Calculated properties

[r²SCAN on HSE06 geometries] wurtzite aluminum nitride (#186), complex formed by a Zn-on-Al substitution and a Zr-on-Al substitution (Zn_Al–Zr_Al), charge -1, spin 1/2, about Cs symmetry, nucleus: Al with 4 N at 1.87 to 1.88 Å, 2.95 Å from the atom with the most spin, mean of 2 alike (remark: the isotropic part lacks core polarization): ²⁷Al isotropic hyperfine coupling constant = 14.1 MHz, ²⁷Al anisotropic hyperfine constant b (A∥ = a + 2b) = 0.62 MHz